| compound | symmetry | system | method | peak directionally averaged thermoelectric power factor for electrons, predicted by a model fit to full matrix elements [μW/(cm K²)] |
|---|---|---|---|---|
| LiHoS2 | Fd-3m | - | a model fitted to full electron-phonon transport (PBEsol, on bands fitted to HSE06's) | 4.3 |
| RhCsTe$_{2}$ | #166 | carriers: electrons | a model fitted to full electron-phonon transport (PBEsol, on bands fitted to HSE06's, with spin-orbit coupling) | 56 |
| BiMg2GaO6 | R3 | carriers: electrons | a model fitted to full electron-phonon transport (PBEsol, on bands fitted to HSE06's) | 4.7 |
| GeO2 | Pa-3 | carriers: electrons | a model fitted to full electron-phonon transport (PBEsol, on bands fitted to HSE06's) | 6.9 |